Calculated properties

GaBSb2 (space group R3m), neutral Ga-on-B antisite, 28-atom cell by PBEsol → mean outward relaxation of the nearest neighbours around the defect 0.260 Å, maximum change in position of a host atom 0.280 Å
Be2Zn4SSe5 (space group P3m1), neutral Be-on-Zn antisite (site 1 of 4), 48-atom cell by HSE06 → mean outward relaxation of the nearest neighbours around the defect -0.162 Å, maximum change in position of a host atom 0.179 Å